DFT results

[DFT-PBEsol] Si solute at the (11-22)[1-100] symmetrical tilt grain boundary in hcp Ru, solute coverage of one atom per 0.95 nm² (remark: only its sign in r2SCAN was checked against measurements): free-surface minus interface segregation energy per solute atom (Rice-Wang, negative = embrittling), with the most stable site on either fracture surface = -1.31 eV
[DFT-PBEsol] Mo (bcc) sigma-5 (310)[001] symmetric tilt boundary containing Nb, solute coverage of one atom per 0.78 nm² (remark: only its sign in r2SCAN was checked against measurements): free-surface minus interface segregation energy per solute atom (Rice-Wang, negative = embrittling), with the most stable site on either fracture surface = -0.15 eV
[DFT (r2SCAN)] O at the Σ7 (321)[-111] symmetric tilt grain boundary in fcc Cu, one solute atom per 0.96 nm² (remark: only its sign was checked against measurements): free-surface minus interface segregation energy per solute atom (Rice-Wang, negative = embrittling), with the most stable site on either fracture surface = -1.15 eV, W_sep(segregated) − W_sep(clean), solute at the lowest-energy site on either fracture surface = -0.19 J m-2
[DFT (r2SCAN)] Cl substituting for Co at the Σ5 (310)[001] symmetric tilt grain boundary in fluorite CoSi2, one solute atom per 0.89 nm² (remark: not checked against measurements; the host has moments that may be an artifact; the fracture surfaces are metastable): solute-induced change in the work of separation per solute atom in the Rice-Wang model, solute staying where cleavage leaves it (negative = embrittling) = -4.81 eV, solute-induced change in work of separation, without solute migration to a more stable surface site = -0.86 J m-2, segregation energy at the free surface without solute redistribution after cleavage, zero at a substitutional site in bulk CoSi2 (negative = segregates) = -5.56 eV
[DFT (r2SCAN)] interstitial O at the Σ5 (310)[001] symmetric tilt grain boundary in θ-CuAl2, solute coverage of one atom per 0.91 nm² (remark: not checked against measurements): free-surface minus interface segregation energy per solute atom (Rice-Wang, negative = embrittling), with the most stable site on either fracture surface = -0.06 eV, W_sep(segregated) − W_sep(clean), solute at the lowest-energy site on either fracture surface = -0.01 J m-2, solute segregation energy to the free surface of CuAl2, interstitial bulk reference, most favourable site on either fracture surface (negative favours segregation) = -0.24 eV
[DFT-PBEsol] interstitial F at the coincidence interface of tetragonal MoSi2(110) with β-Si3N4(0001), 0.53 nm² of interface per solute atom, surface cell ratio 3:1, relative rotation 29.9°, residual Si3N4 strain 3.1% / 2.8% (remark: the same calculation in r2SCAN missed its lab check; an idealized interface, with no sites tried inside the Si3N4; the fracture surfaces are metastable; includes a transfer of charge that parted faces wouldn't have): ΔW_sep per solute atom (Rice-Wang), solute on the Si3N4 fracture surface, negative for embrittlement = -1.95 eV
[DFT-PBEsol] Ir (fcc) sigma-9 (114)[1-10] symmetric tilt boundary containing Al, solute coverage of one atom per 1.25 nm² (remark: only its sign in r2SCAN was checked against measurements; the parted cell's thin grains changed as it relaxed): free-surface minus interface segregation energy per solute atom (Rice-Wang, negative = embrittling), with the most stable site on either fracture surface = -0.36 eV
[RPBE] Ru at the coincidence interface of Cu(111) with Ti(0001), one solute atom per 0.66 nm², matched at 4:3 surface cells, rotated by 30°, Ti strained by -0.6% and -0.6% (remark: the same calculation in r2SCAN missed its lab check; an idealized interface, with no sites tried inside the Ti; the conductor would break within itself first): Rice-Wang strengthening energy per solute atom (positive = strengthening, negative = embrittling), solute remaining on the Cu surface = 1.22 eV
[RPBE] Rh (fcc) sigma-9 (221)[1-10] symmetric tilt boundary containing P, solute coverage of one atom per 0.87 nm² (remark: only its sign in r2SCAN was checked against measurements): free-surface minus interface segregation energy per solute atom (Rice-Wang, negative = embrittling), with the most stable site on either fracture surface = -0.38 eV
[DFT-PBEsol] interstitial N at the coincidence interface of Al-terminated θ-CuAl2(001) with TiN(001), 0.72 nm² of interface per solute atom, surface cell ratio 1:4, relative rotation 0°, residual TiN strain 0.3% / 0.3% (remark: the same calculation in r2SCAN missed its lab check; an idealized interface, with no sites tried inside the TiN): ΔW_sep per solute atom (Rice-Wang), solute on the CuAl2 fracture surface, negative for embrittlement = -0.02 eV
[RPBE] interstitial F at the (114)[1-10] symmetric tilt grain boundary in C11b WSi2, one solute atom per 0.82 nm² (remark: not checked against measurements): free-surface minus interface segregation energy per solute atom (Rice-Wang, negative = embrittling), with the most stable site on either fracture surface = -3.47 eV
[RPBE] Si-site C at the coincidence heterointerface of CoSi2(111) (Si termination) with Ru(0001), one impurity atom per 0.86 nm², near-coincidence match of 7:13 surface cells, in-plane rotation 5.2°, misfit accommodated by straining the ruthenium 2% and 2% (remark: the same calculation in r2SCAN missed its lab check; an idealized interface, with no sites tried inside the Ru; the conductor would break within itself first): Rice-Wang strengthening energy per solute atom (positive = strengthening, negative = embrittling), solute remaining on the Ru surface = -0.72 eV